DFT results

Formula	Space group	Functional	Mean atomic volume [Å³ per atom]
NaHTe	P21/m	r2SCAN meta-GGA	24.1